DFT results

Crystal, Space group, System, Functional, Result
As2 Ba1 Na4, "R3̄m, #166", -, DFT (PBEsol), lowest optical phonon at the zone centre (negative if imaginary) 62.95 cm⁻¹
Sc4AsSbPBi, P2/m, -, PET-MAD-S 1.6 (machine-learned potential), transverse speed of sound in a polycrystal 3.006 km/s; elastic Debye temperature 348.5 K
C1 Ti1 V1, "R3̄m, #166", -, r2SCAN meta-GGA, density 5.111 g/cm³; mean distance to the nearest neighbour 2.042 Å; lattice constant a 2.997 Å; lattice constant c 27.78 Å; mean distance from the V site to its 3 nearest neighbours 2.015 Å
H1 Sn1 Zr3, "Pm3̄m, #221", -, DFT-LDA, energy of formation -0.6 eV/atom
Ba1 Ge2 Mg1 Pt1, "I4̄m2, #119", -, r2SCAN+SOC, energy of formation -0.6 eV/atom
F6 Na1 Rb2 Tl1, "R3̄, #148", -1.5% biaxial strain parallel to (0001), DFT-LDA, "energy relative to the unstrained cell 1.547 meV/atom; mean in-plane stress, positive in tension -1.036 GPa"
Hf2Ta3N4, P-3m1, on the lattice of Hf2Zr3N4, OFR2, density of states within about 0.2 eV of the Fermi level 0.363 states/eV per atom
HfV3N4, Pmm2, on the lattice of HfNb3N4, MS0, density of states within about 0.2 eV of the Fermi level 0.366 states/eV per atom; spin polarisation near the Fermi level 44.22 %; largest spin moment on one atom 1.867 μB